Simulation summary

HSE06 gives monoclinic Ba<sub>3</sub>Sc<sub>2</sub>ZrS<sub>7</sub>O<sub>2</sub> in C2/m a volume per atom of 22.4 A^3/atom.
SOGGA gives Pd6Ge2Si in P-6 a volume per atom of 14.3 A^3/atom.
PBEsol predicts that Ti5Rh4Al in P4/mmm has a volume per atom of 14.7 A^3/atom.
LDA predicts that orthorhombic Ca<sub>3</sub>Mg<sub>3</sub>Ge<sub>2</sub>O<sub>2</sub> in Fmm2 has a volume per atom of 17.6 A^3/atom.
HSE06 predicts that In2Sn2IBr5 in Cm has a volume per atom of 39.3 A^3/atom.
PET-OMAD-S (machine-learned potential) gives rhombohedral In<sub>2</sub>Al<sub>3</sub>N<sub>3</sub>P<sub>2</sub> in R3m a volume per atom of 15.8 A^3/atom.
rVV10 predicts that SnBr2I2 in C2/c (at 4.5 GPa) has a volume per atom of 32.1 A^3/atom.
HSEsol predicts that hexagonal LaCu in P6<sub>3</sub>/mmc has a volume per atom of 25.0 A^3/atom.
r²SCAN gives MgAgAl4 in C2/m (+0.8% biaxial strain in the (001) plane) a volume per atom of 17.2 A^3/atom.
HSE06 gives tetragonal Sc<sub>2</sub>Se in I4/mmm a volume per atom of 19.3 A^3/atom.
PET-OMAD-S (machine-learned potential) predicts that tetragonal Mg<sub>2</sub>HfZr<sub>3</sub>In<sub>6</sub> in I4mm (at 3 GPa) has a volume per atom of 20.6 A^3/atom.
r²SCAN gives cubic Ru<sub>3</sub>Al in Fm-3m a volume per atom of 13.9 A^3/atom.